Calculated properties

Formula & Case & Method & Remark & Root-mean-square radius of the extra electron's orbital in the relaxed anion [Å] \\
\hline
gaseous Ga(NCO)3 & name: tris(isocyanato)gallium & ωB97M-V//ωB97X-D3(BJ) & - & 2.1 \\
gaseous Si(CH2Ph)F3 & name: (benzyl)trifluorosilane & ωB97M-V//ωB97X-D3(BJ) & the ion is at best metastable & 2.1 \\
gaseous SiH3(OAc) & name: (acetato)silane & ωB97M-V//ωB97X-D3(BJ) & the ion is at best metastable & 1.7 \\
gaseous GaMe2(NHMe) & name: dimethyl(methylamido)gallium & ωB97M-V//ωB97X-D3(BJ) & the ion is at best metastable & 2.5 \\
gaseous Si(CF3)4 & name: tetrakis(trifluoromethyl)silane & ωB97M-V//ωB97X-D3(BJ) & - & 1.8 \\
gaseous Al(NCO)3 & name: tris(isocyanato)aluminium & ωB97M-V//ωB97X-D3(BJ) & - & 2.0 \\
gaseous GaMe(dmae) & name: (2-dimethylaminoethoxo)(methyl)gallium & ωB97M-V//ωB97X-D3(BJ) & - & 2.1 \\
gaseous AlMe2I & name: iododimethylaluminium & ωB97M-V//ωB97X-D3(BJ) & - & 2.3 \\